the reaction Ru(CH2CHCHCH2)(PhEt)* → Ru(CH2CHCHCH2)* + PhEt* on Ru(10-15) precovered with 11.8 H per nm², 1.69 nm² cell, PhEt: ethylbenzene / optB88-vdW//rev-vdW-DF2 (remark: the same calculation in rev-vdW-DF2 missed its lab check on clean surfaces' barriers) / saddle-point energy with respect to the gaseous reactant -2.67 eV
*N2H4 → *NH2NH + *H on Rh(111) predosed with fluorine to 11.9 atoms nm⁻², 1.01 nm² cell / r2SCAN+rVV10//rev-vdW-DF2 (remark: the same calculation in rev-vdW-DF2 missed its lab check on clean surfaces' barriers; a lower path, on which other bonds change too, may exist; any barrier to entering the layer is left out; the slab's lower magnetic state isn't used) / saddle-point energy with respect to the gaseous reactant -1.05 eV
H elimination from Mo(N(CH3)2)4* to Mo(CH3NCH2)(N(CH3)2)3* + H* on the CO-covered (9.1 per nm²) (110) face of molybdenum, 1.75 nm² cell / r2SCAN+rVV10//rev-vdW-DF2 (remark: the same calculation in rev-vdW-DF2 missed its lab check on clean surfaces' barriers; any barrier to entering the layer is left out) / saddle-point energy with respect to the gaseous reactant -2.69 eV